Simulation summary

## isolated slab with 6 metal-atom layers built from bulk P21/c HfO₂ in the (111) orientation, 2 substitutional Y (Hf site, second cation layer) and 1 V_O per 49 Å² supercell, clean slab
LDA on r2SCAN+rVV10 geometries results
remark: not checked against measurements
dopant solution energy (bixbyite Y₂O₃ consumed, monoclinic HfO₂ formed): 0.145 eV per Y
Δ(E_vac,near − E_vac,far) on doping (faces near to and far from the dopants): -0.75 eV